At the r2SCAN+rVV10 level, GeSb2Se2Te2 [No. 160] shows a hole mass (harmonic mean over directions) of 0.239 m_e.

In the lab, CdIn2S4 (Fd-3m) shows a hole mass of 0.3 m_e. According to PBEsol, CdIn2S4 [No. 82] has a hole mass (harmonic mean over directions) of 0.399 m_e.

According to PBE, ordered NaTa0.5Nb0.5O3 [No. 99] (remark: doubtful) has a hole mass (harmonic mean over directions) of 1.701 m_e.

At the PBEsol level, C3O8Si [No. 5] shows a hole mass (harmonic mean over directions) of 1.787 m_e, a shear modulus (Hill average) of 90.51 GPa, a Young's modulus (Hill average) of 202.9 GPa, a highest zone-centre vibration of the computed cell of 1231 cm⁻¹, an energy of mixing from SiO2 and CO2 in the P41212 structure of 30.75 meV/atom and a Poisson's ratio (Hill average) of 0.121.

At the r2SCAN level, AlCdGaS4 [No. 5] (remark: doubtful) shows a hole mass (harmonic mean over directions) of 0.710 m_e.

According to optB88-vdW, beta-O5V2 has a hole mass (harmonic mean over directions) of 2.777 m_e.

According to LAK, a two-dimensional structure of CdPSe3 [No. 148] (1-layer slab) has a hole mass (harmonic mean over directions) of 0.556 m_e.

At the rev-vdW-DF2 level, SnPtS2Se2 [P2/m] (remark: doubtful: the gap is so narrow that the bands may be inverted) shows a hole mass (harmonic mean over directions) of 0.266 m_e.

According to GLLB-SC, a sheet of 2H-WTe2 [P63/mmc] (3 layers) has a hole mass (harmonic mean over directions) of 0.377 m_e.

According to PBE+D3(BJ), a two-dimensional structure of 3R-MoSe2 (4L) has a hole mass (harmonic mean over directions) of 0.891 m_e.

At the PBEsol level, ordered In0.125Ga0.375Al0.5P0.75As0.25 [No. 6] shows a hole mass (harmonic mean over directions) of 0.221 m_e and an energy of mixing from Ga2Al2P3As and In2Al2P3As in the Pm structure of -2.037 meV/atom.

At the PBE level, BiSc3Se2Te4 [No. 6] shows a hole mass (harmonic mean over directions) of 0.368 m_e.